Computed values

At the r²SCAN level, Ir2 N1 Zr4 (space group Fd-3m) shows an interband ε2 (0.5 eV) of 46, an interband ε2 (0.75 eV) of 43, an interband ε2 (1 eV) of 49, an interband ε2 (1.25 eV) of 26, an interband ε2 (1.5 eV) of 20 and an interband ε2 (2 eV) of 19.
At the r²SCAN level, Ag1 Cu4 Ho1 (space group F-43m) shows an interband ε2 (0.5 eV) of 160, an interband ε2 (0.75 eV) of 55, an interband ε2 (1 eV) of 20, an interband ε2 (1.25 eV) of 9.7, an interband ε2 (1.5 eV) of 11 and an interband ε2 (2 eV) of 22.
At the r²SCAN level, LaNiAs (space group I41md) shows an interband ε2 (0.5 eV) of 13, an interband ε2 (0.75 eV) of 15, an interband ε2 (1 eV) of 29, an interband ε2 (1.25 eV) of 24, an interband ε2 (1.5 eV) of 18 and an interband ε2 (2 eV) of 15.
At the r²SCAN level, Mg2Ir2Al (space group P4/mbm) shows an interband ε2 (0.5 eV) of 0.09, an interband ε2 (0.75 eV) of 1.7, an interband ε2 (1 eV) of 6.4, an interband ε2 (1.25 eV) of 7.4, an interband ε2 (1.5 eV) of 7.7 and an interband ε2 (2 eV) of 19.
According to r²SCAN, AuGeP2 (space group I-42d) has an interband ε2 (3 eV) of 7.6 and an interband ε2 (5 eV) of 9.8.
At the r²SCAN level, Pt2AgSi4 (space group R-3m) shows an interband ε2 (3 eV) of 8.2 and an interband ε2 (5 eV) of 9.2.
According to r²SCAN, Hf1 Nb1 Rh6 (space group P-6m2) has an interband ε2 (0.5 eV) of 56, an interband ε2 (0.75 eV) of 41, an interband ε2 (1 eV) of 35, an interband ε2 (1.25 eV) of 32, an interband ε2 (1.5 eV) of 31 and an interband ε2 (2 eV) of 34.
According to r²SCAN+rVV10, As1 Ge1 P1 Sr2 (space group P21/m) has an interband ε2 (0.5 eV) of 17, an interband ε2 (0.75 eV) of 21, an interband ε2 (1 eV) of 10, an interband ε2 (1.25 eV) of 4.7, an interband ε2 (1.5 eV) of 3.7 and an interband ε2 (2 eV) of 4.7.
At the r²SCAN level, IrO3 (space group R-3c) shows an interband ε2 (0.5 eV) of 76, an interband ε2 (0.75 eV) of 54, an interband ε2 (1 eV) of 31, an interband ε2 (1.25 eV) of 17, an interband ε2 (1.5 eV) of 8.6 and an interband ε2 (2 eV) of 8.2.
According to r²SCAN, Al1 Hf3 Rh4 (space group P4/mmm) has an interband ε2 (0.5 eV) of 46, an interband ε2 (0.75 eV) of 36, an interband ε2 (1 eV) of 24, an interband ε2 (1.25 eV) of 20, an interband ε2 (1.5 eV) of 14 and an interband ε2 (2 eV) of 9.1.
At the r²SCAN level, Al2 Cu1 Pt1 Y1 (space group I4mm) shows an interband ε2 (3 eV) of 8.2 and an interband ε2 (5 eV) of 7.6.
At the r²SCAN level, O7 Se1 Y3 (space group C2221) shows an interband ε2 (0.5 eV) of 0.24, an interband ε2 (0.75 eV) of 0.22, an interband ε2 (1 eV) of 0.28, an interband ε2 (1.25 eV) of 0.04, an interband ε2 (1.5 eV) of 0.00 and an interband ε2 (2 eV) of 0.17.
At the r²SCAN level, N1 Ti4 (space group Cmmm) shows an interband ε2 (0.5 eV) of 39, an interband ε2 (0.75 eV) of 37, an interband ε2 (1 eV) of 31, an interband ε2 (1.25 eV) of 29, an interband ε2 (1.5 eV) of 27 and an interband ε2 (2 eV) of 21.
According to r²SCAN, La2MgIr3Sn4 (space group P-4m2) has an interband ε2 (0.5 eV) of 56, an interband ε2 (0.75 eV) of 45, an interband ε2 (1 eV) of 29, an interband ε2 (1.25 eV) of 23, an interband ε2 (1.5 eV) of 15 and an interband ε2 (2 eV) of 12.
According to r²SCAN, LaAu4Sb (space group F-43m) has an interband ε2 (0.5 eV) of 32, an interband ε2 (0.75 eV) of 35, an interband ε2 (1 eV) of 49, an interband ε2 (1.25 eV) of 46, an interband ε2 (1.5 eV) of 34 and an interband ε2 (2 eV) of 26.
At the r²SCAN level, Ba2 Mg1 Rh4 Sn3 (space group P-4m2) shows an interband ε2 (0.5 eV) of 60, an interband ε2 (0.75 eV) of 49, an interband ε2 (1 eV) of 31, an interband ε2 (1.25 eV) of 23, an interband ε2 (1.5 eV) of 18 and an interband ε2 (2 eV) of 15.
At the r²SCAN level, Co5 Fe2 Ir1 (space group I4/mmm) shows an interband ε2 (3 eV) of 21 and an interband ε2 (5 eV) of 5.4.
According to r²SCAN, Ir1 O6 Rh2 (space group Pnnm) has an interband ε2 (3 eV) of 6.4 and an interband ε2 (5 eV) of 7.1.
According to r²SCAN, Ba5 In5 Sr2 (space group R-3m) has an interband ε2 (3 eV) of 6.5 and an interband ε2 (5 eV) of 3.2.
According to r²SCAN, Pt15 Sn1 Zn4 (space group P4/mmm) has an interband ε2 (0.5 eV) of 90, an interband ε2 (0.75 eV) of 47, an interband ε2 (1 eV) of 38, an interband ε2 (1.25 eV) of 31, an interband ε2 (1.5 eV) of 31 and an interband ε2 (2 eV) of 31.
At the r²SCAN level, SrIrPtGa2 (space group P4/nmm) shows an interband ε2 (3 eV) of 8.2 and an interband ε2 (5 eV) of 4.7.
At the r²SCAN level, BaPt2Ga5 (space group Immm) shows an interband ε2 (0.5 eV) of 29, an interband ε2 (0.75 eV) of 32, an interband ε2 (1 eV) of 38, an interband ε2 (1.25 eV) of 37, an interband ε2 (1.5 eV) of 34 and an interband ε2 (2 eV) of 22.
At the r²SCAN level, Al1 Ca2 Ga1 Ir2 (space group Ibam) shows an interband ε2 (0.5 eV) of 44, an interband ε2 (0.75 eV) of 34, an interband ε2 (1 eV) of 43, an interband ε2 (1.25 eV) of 33, an interband ε2 (1.5 eV) of 24 and an interband ε2 (2 eV) of 17.
According to r²SCAN, Cu2 Y1 Zn1 (space group Pnma) has an interband ε2 (3 eV) of 11 and an interband ε2 (5 eV) of 5.8.